DFT results

Calculations on the Ca₂AsI(0001)/Na₃As(0001) interface with r2SCAN+rVV10 yield a work of separation of 0.181 J m-2, a minimum distance across the interface d_min of 3.22 Å and an interface dipole of 0.494 eV.

Calculations on the RuP₂(101)/PbSe(100) interface with r2SCAN+rVV10 yield a work of separation of 1.06 J m-2, a minimum distance across the interface d_min of 2.50 Å and an interface dipole of 1.14 eV.

Calculations on the CaGeN₂(001)/NaCl(100) interface with r2SCAN+rVV10 yield a work of separation of 0.665 J m-2, a minimum distance across the interface d_min of 2.35 Å and an interface dipole of 0.504 eV.

Calculations on C2/c BiO2(111) on P-3m1 ZrSe2(0001) with r2SCAN+rVV10 with HSE06 band edges yield a valence band step from the substrate to the film of -1.46 eV and a conduction band step from the substrate to the film of -0.000585 eV.

Calculations on the Pt(100)/Sr₂TiO₄(001) interface, coincidence cell 2 with r2SCAN+rVV10 yield a minimum distance across the interface d_min of 2.10 Å and an interface dipole of 3.56 eV.

With r2SCAN+rVV10, we obtain for the hexagonal GaN(101̄0)/Cu₂HgSiSe₄(110) interface a work of separation of 0.670 J m-2, a minimum distance across the interface d_min of 1.97 Å and an interface dipole of 0.173 eV.

With r2SCAN+rVV10, we obtain for the NdTe(100)/HfTe₃(001) interface a work of separation of 0.969 J m-2, a minimum distance across the interface d_min of 3.10 Å and a Φ(film) − Φ(substrate) of -1.69 eV.

With DFT (r2SCAN), we obtain for the Sc-Ga compound Sc₃Ga₄ (Immm, #71) a bulk modulus B of 83 GPa.

With DFT (r2SCAN), we obtain for the Th-Tl compound Th₂Tl (I4/mcm, #140) a magnetization M of 0.00 μB per atom.

Calculations on NaLa2(CO3)3F (P-6m2) with DFT (r2SCAN) yield a V/N of 12.2 Å³/atom.

With r2SCAN+rVV10, we obtain for bilayer MnCoTe4 (remark: this method failed a lab check: work of separation) a work of separation of 0.500 J m-2.

With r2SCAN+rVV10, we obtain for the Au(100)/NdScO₃(101) interface, coincidence cell 3 a minimum distance across the interface d_min of 2.25 Å and an interface dipole of 1.60 eV.